compound	space group	functional	average formation energy E_f for a vacancy set [eV]
LiY4GaSi2	I4/mcm	r²SCAN	2.03